[r2SCAN on HSE06 geometries] w-AlN, zinc-hydrogen pair (Zn_Al–Hᵢ), charge +1, spin 1/2, about Cs symmetry, nucleus: N with 3 Al at 1.90 to 1.94 Å and 1 Zn at 2.04 Å, with the most spin: quadrupolar coupling constant CQ for nitrogen-14 = 3.96 MHz, ∫(ρ↑ − ρ↓) dV over the atom's Voronoi cell = 0.395 electrons